DFT results

- As2 Ga1 In2 Sb1 (P3m1, trigonal): PBE+D3(BJ) theoretical VBM–CBM gap 0.0 eV
- Cd1 Pb1 Se1 Te1(11-20) (R3m, rhombohedral), 4.3-Å-thick slab: DFT (PBEsol) E_vac − E_CBM 3.6 eV
- MoSiC2 (P3m1), neutral Si vacancy (site 2 of 2), 32-atom cell, from the pure elements: DFT (PBE) (remark: doubtful: it includes the strain energy of another functional's geometry) ΔEf 6.2 eV
- Au1 Cu1 Sb2 (P-3m1, trigonal): DFT (LDA) D(E) averaged from about 0.2 eV below to about 0.2 eV above EF 0.421 states/eV per atom, average band velocity magnitude at EF 8.146 10⁵ m/s
- B2 CoFe(110), 10.0-Å-thick slab: WC (remark: doubtful: it includes the strain energy of another functional's geometry) specific surface energy 2.8 J m-2
- In2 Pt3 (P63/mmc, hexagonal): PW91 D(E) averaged from about 0.4 eV below to about 0.4 eV above EF 0.204 states/eV per atom
- CaZn5 (P6/mmm): DFT (PBEsol) atomic volume 17 Å³/atom
- Mg5 Pb1 Se4 Te2 (Cm, monoclinic): DFT (r2SCAN) theoretical density 4.160 g/cc, average nearest-neighbour interatomic distance 2.632 angstrom, unit-cell edge length a 19.82 angstrom, b lattice parameter 4.392 angstrom, length of lattice vector c 8.649 angstrom, conventional-cell β 107.4 degrees
- rutile germanium dioxide(100), 4.4-Å-thick slab: HSE06@PBE theoretical VBM–CBM gap 4.4 eV; vs measured: bulk GeO2 (rutile, P42/mnm): band gap 4.68 eV
- Ca1 Cu4 Ge4 La1 (C2/m, monoclinic): DFT (r2SCAN) D(E) averaged from about 0.4 eV below to about 0.4 eV above EF 0.315 states/eV per atom
- ZrSiC2 (R3m): PBE0@PBE theoretical Eg^dir 2.467 eV
- Cd1 Pb2 S2 Se1 (P3m1, trigonal), neutral S on the Se site (S_Se), 24-site supercell: DFT (PBEsol) avg. 1NN radial relaxation around the defect (+ outward, − inward) -0.053 angstrom, largest atomic shift in the host crystal 0.077 angstrom